Calculated properties

SevenNet-0 (machine-learned potential) run on monoclinic GeNb2O8Sr (space group C2/m, no. 12) finished: volume = 16.0 Å³/atom
r2SCAN meta-GGA run on rhombohedral AsIr4Sb3Se4 (space group R3, no. 146) finished: volume = 19.6 Å³/atom
DFT (PBEsol) run on tetragonal Ag2Rh5 (space group I4/mmm, no. 139) finished: volume = 14.4 Å³/atom
PET-OMat-S+D3(BJ) (machine-learned potential) run on orthorhombic InS3Sb (space group Cmc2_1, no. 36) finished: volume = 23.4 Å³/atom
HSE12 run on tetragonal BC2Zn2 (space group I4/mmm, no. 139) finished: volume = 10.7 Å³/atom
vdW-DF-C09 run on monoclinic AlAs4BGaIn (space group Pm, no. 6), 6 GPa finished: volume = 20.5 Å³/atom
DFT (PBEsol) run on tetragonal Ag3AuSc2 (space group P4mm, no. 99) finished: volume = 18.0 Å³/atom
r2SCAN meta-GGA run on orthorhombic Bi2S2Se (space group Immm, no. 71) finished: volume = 30.2 Å³/atom